DFT results

cubic scandium oxide, defect pair of hydrogen at an interstitial site and an oxygen-site vacancy (H_i–V_O), charge +1, C1 symmetry, local vibrational mode: the 3rd highest of 3 by r2SCAN (remark: the H fills the vacancy) → vibrational frequency in the harmonic approximation 879 cm-1
β-Si3N4(0001) with 6.0 NH2 and 6.0 NH per nm², band of the free N-H stretch of weakly hydrogen-bonded NH2 bonded to Si (one mode per cell) at the reacting site before the step N-HfCl2(NH2)* + NH3 → N-HfCl(NH2)2* + HCl (earlier: HfCl4 binds at N-H and loses Cl as HCl, then NH3 replaces the grafted group's Cl with NH2, releasing HCl), 1.5 nm² cell by PBEsol (remark: such values missed their lab check in r2SCAN+rVV10) → vibrational frequency in the harmonic approximation 3472 cm-1
α-cristobalite SiO2(101) with 4.9 single silanols per nm², band of the torsion of OH bonded to Si (one mode per cell) at the reacting site after the step O-SiMe3* + HfCl4 → O-HfCl3* + SiMe3Cl (earlier: SiMe3(NMe2) binds at O-H and loses NMe2 as HNMe2), 1.6 nm² cell by rev-vdW-DF2 (remark: such values missed their lab check in r2SCAN+rVV10; the product may have lower forms) → vibrational frequency in the harmonic approximation 501 cm-1
AlN(10-10) slab with a single H adsorbed on every top-layer N and a single NH2 on every top-layer Al, band of the bend of NH bonded to Al and Si (one mode per cell) at the reacting site after the step N-H* + SiMe3(NMe2) → N-SiMe3* + HNMe2, 0.9 nm² cell by rev-vdW-DF2 (remark: the product may have lower forms) → vibrational frequency in the harmonic approximation 1164 cm-1
zinc-blende gallium arsenide, defect pair of hydrogen at an interstitial site and a tellurium-for-arsenic substitution (H_i–Te_As), charge 0, C3v symmetry, local vibrational mode: the 2nd highest of 2, a bend or wag of H across its bond to Ga, 2-fold degenerate by HSE06 at r2SCAN's lattice → ω_harm (64-site cell, 1 k-point) 766 cm-1
bare Ru(0001), band of the rock of CH3 bonded to three Ru (the lower in wavenumber of 2 such; one mode per cell) at the reacting site after the step OMe* → O* + CH3* (earlier: OMe is adsorbed alone), 1.0 nm² cell by r2SCAN+rVV10 (remark: such values missed their lab check in r2SCAN+rVV10; the product may have lower forms) → vibrational frequency in the harmonic approximation 442 cm-1, harmonic vibrational frequency upon H-to-D isotopic substitution 333 cm-1
bare molybdenum (110) substrate, band of the C-C stretch of CH bonded to two C and Ru (mixed with the bend of CH bonded to two C and Ru; the higher in wavenumber of 2 such; 2 modes per cell) at the reacting site after the step RuCp2 → Ru(C5H5)* + C5H5*, 1.1 nm² cell by rev-vdW-DF2 (remark: such values missed their lab check in r2SCAN+rVV10; the product may have lower forms) → harmonic band position averaged over modes with intensities as weights 1338 cm-1
2H-WSe2 (space group P63/mmc), Re on W's site next to interstitial H, 2H polytype, at the measured lattice, charge +1, C2v symmetry, local vibrational mode: the highest of 3 by RPBE → ω_harm (72-site cell, 1 k-point) 1357 cm-1
hydroxyl-terminated α-Al2O3(0001) (15.3 μ-OH/nm²), band of the symmetric Hf-O stretch of O bonded to C and Hf (mixed with the motion of the slab's own bonds; one mode per cell) at the reacting site after the step O-H* + Hf(OMe)4 → O-Hf(OMe)3* + MeOH, 1.4 nm² cell by r2SCAN+rVV10 (remark: such values missed their lab check in r2SCAN+rVV10; the product may have lower forms; less sure, as it couples to atoms that were held) → vibrational frequency in the harmonic approximation 466 cm-1, harmonic vibrational frequency upon H-to-D isotopic substitution 451 cm-1
wurtzite GaN (space group P63mc), In on Ga's site next to Si on Ga's site, charge +1, C1 symmetry, local vibrational mode: the 6th highest of 7, in a phonon gap by r2SCAN (remark: its lab check passed, but had no case like this) → vibrational frequency in the harmonic approximation 398 cm-1, harmonic frequency with the defect's ²⁸Si replaced by ³⁰Si 392 cm-1
2H-MoS2 (space group P63/mmc), P on S's site next to a vacancy of Mo, 2H polytype, at the measured lattice, charge -3, C1 but nearly Cs symmetry, local vibrational mode: the highest of 2, mainly a stretch of S-P by RPBE (remark: the structure may be metastable in r2SCAN) → vibrational frequency in the harmonic approximation 508 cm-1
bare Ir(111), band of the Ir-H stretch of IrH bonded to 9 Ir (one mode per cell) at the reacting site before the step Cl* + H* → HCl (earlier: HCl dissociates at a bond to H), 1.0 nm² cell by rev-vdW-DF2 (remark: such values missed their lab check in r2SCAN+rVV10) → vibrational frequency in the harmonic approximation 2129 cm-1
4H-silicon carbide (space group P63mc, #186), defect pair of a silicon antisite on the carbon site and a silicon antisite on the carbon site (SiC–SiC), 4H polytype, charge +2, Cs symmetry, local vibrational mode: the highest of 3, in a phonon gap by r2SCAN (remark: its lab check passed, but had no case like this) → vibrational frequency in the harmonic approximation 669 cm-1, harmonic frequency with the defect's ²⁸Si replaced by ³⁰Si 665 cm-1
ferroelectric orthorhombic hafnium oxide, defect pair of hydrogen at an interstitial site and a zirconium-for-hafnium substitution (H_i–Zr_Hf), charge +1, C1 symmetry, local vibrational mode: the 2nd highest of 3, a bend or wag of H across its bond to O by RPBE at r2SCAN's lattice → vibrational frequency in the harmonic approximation 943 cm-1
hydroxylated MgO(111) with 13.1 bridging OH groups per nm², band of the antisymmetric deformation of CH3 bonded to N (12 modes per cell) at the reacting site after the step O-H* + Hf(NMe2)4 → O-Hf(NMe2)3* + HNMe2, 0.9 nm² cell by r2SCAN+rVV10 (remark: such values missed their lab check in r2SCAN+rVV10; the product may have lower forms) → harmonic band position averaged over modes with intensities as weights 1477 cm-1, harmonic vibrational frequency upon H-to-D isotopic substitution 1064 cm-1
sphalerite (zinc sulfide), defect pair of hydrogen at an interstitial site and a silver-for-zinc substitution (H_i–Ag_Zn), charge 0, C3v symmetry, local vibrational mode: the 2nd highest of 4, a bend or wag of H across its bond to S, 2-fold degenerate by RPBE at r2SCAN's lattice → ω_harm (64-site cell, 1 k-point) 522 cm-1